Computed values

We ran r2SCAN with HSE06 band edges on a tantalum interstitial defect (Ta_i) in HfO2 (space group Pca21, no. 29) (growth conditions chosen to minimise the dopant's formation energy, Ta chemical potential 0 eV referenced to the element) (remark: a lower state may be missing; an unsure finite-size correction; not checked against measurements) and found that its E_form at the VBM (q = +5) is -9.91 eV, its E_form at the VBM (q = +4) is -7.24 eV and its energy of defect formation with the Fermi level at the gap centre is 4.92 eV.
When the reaction Al(C2H5)I* → Al(C2H5)* + I* on Al-terminated Al3Ta(110) is calculated with rev-vdW-DF2 (remark: this method puts whole depositions too far uphill), the ΔE_rxn (species adsorbed separately) is 0.33 eV.